Computed values

Q: What does PBE against the same mixture give for Ti2B2O in P-6m2, #187 (compare: mixture)?
A: The ΔE_PBE vs. competing-phase mixture is 61 meV per atom.

Q: What does PBE against the same mixture give for ordered Ga0.5Al0.5Cl2 in I41/a, #88 (compare: mixture)?
A: The ΔE_PBE vs. competing-phase mixture is -13 meV per atom.

Task: estimate the PBE against the same mixture result for Li3(N3)Cl2 in C2/m, #12 (compare: mixture).
Answer: ΔE_PBE vs. competing-phase mixture 43 meV per atom

Task: estimate the PBE against the same mixture result for NiAs-type IrSb (compare: mixture).
Answer: ΔE_PBE vs. competing-phase mixture 103 meV per atom

Q: What does PBE against the same mixture give for half-Heusler YNiBi (compare: mixture)?
A: The ΔE_PBE vs. competing-phase mixture is -77 meV per atom.

Task: estimate the PBE against the same mixture result for HfGeSi in Cmcm (compare: mixture).
Answer: ΔE_PBE vs. competing-phase mixture 28 meV per atom

Q: What does PBE against the same mixture give for HfMo8Ga in R-3m, #166 (compare: mixture)?
A: The ΔE_PBE vs. competing-phase mixture is 71 meV per atom.

Q: What does PBE against the same mixture give for CaBeGe in P4/nmm (compare: mixture)?
A: The ΔE_PBE vs. competing-phase mixture is 73 meV per atom.

Task: estimate the PBE against the same mixture result for Ni3In2Se2 in R-3m, #166 (compare: mixture).
Answer: ΔE_PBE vs. competing-phase mixture -14 meV per atom

Q: What does PBE against the same mixture give for TaBe2B2 in I4/mmm (compare: mixture)?
A: The ΔE_PBE vs. competing-phase mixture is 38 meV per atom.

Task: estimate the PBE against the same mixture result for NiAs-type palladium monotelluride (compare: mixture).
Answer: ΔE_PBE vs. competing-phase mixture 10 meV per atom

Task: estimate the PBE against the same mixture result for CaGa3 in Pm-3m, #221 (compare: mixture).
Answer: ΔE_PBE vs. competing-phase mixture 113 meV per atom

Q: What does PBE against the same mixture give for RbZrCl5 in C2/m, #12 (compare: mixture)?
A: The ΔE_PBE vs. competing-phase mixture is 47 meV per atom.

Task: estimate the PBE against the same mixture result for BiSn2Te2 in R3m, #160 (compare: mixture).
Answer: ΔE_PBE vs. competing-phase mixture 149 meV per atom